Computed values

Crystal; Space group; Case; Functional; Remark; Result
AgNCO; Cm; -; DFT (LDA); -; electron band mass 1.08 m_e
Cs2CuCl3Br; I4mm; -; DFT-PBEsol; -; average DOS within approximately ±0.2 eV of the Fermi level 0.479 states/eV per atom
Ta2Rh3; I4/mmm; -; DFT (r2SCAN); doubtful: it includes the strain energy of another functional's geometry; E_form -0.50 eV/atom
ordered Si0.5Ge0.3Sn0.2; Cm; +0.75% uniaxial strain along [001]; DFT (r2SCAN); -; "cell parameter a 13.43 angstrom; b-axis length 4.034 angstrom; lattice constant c 9.976 angstrom; mass density 4.211 g/cc; average nearest-neighbor distance ⟨d_NN⟩ 2.430 angstrom; shortest Sn–neighbor distance in the first coordination shell 2.587 angstrom"
CoPd2NiSi4; Pm; -; DFT (r2SCAN); -; average volume per atom 13.3 Å³ per atom
YFeNi4; F-43m; -; rMS-RPBEl; -; "average DOS within approximately ±0.2 eV of the Fermi level 0.910 states/eV per atom; spin polarisation of the electronic states near the Fermi level -71.85 %; largest on-site spin moment 3.213 μB"
TiSnPtTe6; Cm; -3.6% biaxial strain in the (010) plane; MGGAC; -; computed bandgap energy 0.00 eV
Co2NiCu3; P3m1; -; DFT (LDA); -; "average DOS within approximately ±0.2 eV of the Fermi level 0.975 states/eV per atom; spin polarisation of the electronic states near the Fermi level -62.62 %; largest on-site spin moment 1.556 μB"